formula & space group & case & functional & result \\
\hline
InGa$_2$AlP$_2$As$_2$ & Fmm2 & - & r2SCAN & V/N 23 Å³/atom \\
SrSnO$_3$ & Imma & Ti on the Sr site (TiSr), substituted fraction x = 1/8 & PBEsol & energy of substitution 2.6 eV \\
Au6In & R-3 & - & r2SCAN & DOS within ~0.4 eV of E$_F$ 0.292 states/eV per atom \\
Co$_3$NiSiGe & Pmn2$_1$ & (100) facet, 7.4 Å thick film & HSE06 & calculated band-gap energy 0.0 eV \\